First-principles data

- NbEuB₄ (space group Cmmm): r²SCAN average volume per atom 11.4 Å3/atom
- RbSiON (space group Iba2): HSE06 calculated E_gap 5.02 eV
- CoSr₂O₃Br (space group P2₁/m): r²SCAN+U+rVV10 largest local moment 2.77 μB, magnetization 0.00 T, min(E_non-FM) − EFM -210 meV per magnetic atom
- Lu₂TaO₈As (space group I4̄): r²SCAN E_form -3.04 eV per atom
- bunsenite (nickel(II) oxide), double counting: following, kelvin: 600: PBEsol+DMFT at 600 K, paramagnetic energy gap from paramagnetic DMFT 4.4 eV, largest long-lived local moment along one axis in paramagnetic DMFT 1.9 μB, largest single-axis instantaneous local moment from dynamical mean-field theory 1.91 μB; vs measured: NiO (Fm-3m): band gap 4.2 eV (probably optical gap)
- La4Ni3O10 (space group I4/mmm): r²SCAN+U ρ_calc 7.17 g/cm3, decomposition energy (negative if stable) 7 meV/atom, density of states at the Fermi energy 0.10 per eV per atom; vs measured: La4Ni3O10 (Fmmm): density 7.16 g/cm³ (powder, 298 K, from literature cell parameters, X-ray density)
- NiLiI₃ (space group P6₃22): r²SCAN+rVV10 average volume per atom 28.8 Å3/atom
- Lu3AuSiS7 (space group P63): r²SCANh average volume per atom 19.9 Å3/atom
- Fe₂Ge₂Se₇ (space group C2): r²SCAN ρ_calc 4.65 g/cm3, cohesive energy per atom 3.44 eV per atom
- Cs₂BrCl (space group Cmmm): PBE average volume per atom 83.8 Å3/atom
- InZnPS (space group I2₁2₁2₁): DD-RSH-CAM with spin-orbit coupling calculated E_gap 2.08 eV
- CrLiS₂ (space group Fd3̄m): r²SCAN+rVV10 net spin moment 0.75 μ_B/atom
- TlB₃O₆ (space group C2): HSE06 calculated E_gap 3.36 eV
- Os₂MnO₆ (space group R3): r²SCAN+U ρ_calc 8.55 g/cm3
- OsMgB (space group Fddd): PBE average volume per atom 13.4 Å3/atom
- dichlorine tetroxide (space group P2₁2₁2₁): HSE06+D3 net spin moment 0.00 μ_B/atom
- IrEuSi (space group Pnma): r²SCAN ρ_calc 11.09 g/cm3, decomposition energy (negative if stable) 72 meV/atom, cohesive energy per atom 5.48 eV per atom, density of states at the Fermi energy 0.99 per eV per atom
- Al₅Lu₃Cs₈O₁₆ (space group P2₁): r²SCAN average volume per atom 18.9 Å3/atom
- Zn₅Ni₃Co₂ (space group P4/mmm), u: 6.8, double counting: fixed, kelvin: 600: PBEsol+DMFT at 600 K with U = 6.8 eV and a fixed double counting, paramagnetic energy gap from paramagnetic DMFT 0.0 eV, DMFT mass enhancement 2.3, Sommerfeld coefficient γ per formula unit from DMFT 45.1 mJ/(mol K²), largest long-lived local moment along one axis in paramagnetic DMFT 0.8 μB, largest single-axis instantaneous local moment from dynamical mean-field theory 1.51 μB
- Ga₅PtHf (space group P4/mmm): r²SCAN E_form -0.43 eV per atom
- MoVCrO₆ (space group C2/m): r²SCAN E_form -2.37 eV per atom
- Li2ZnCl4 (space group I-4): PBE E_form -1.58 eV per atom
- TiBeN₂ (space group Pna2₁): PBE average volume per atom 9.8 Å3/atom
- Ir₃Ni₂Re (space group P6̄2m): r²SCAN ρ_calc 18.55 g/cm3, cohesive energy per atom 6.42 eV per atom, density of states at the Fermi energy 1.04 per eV per atom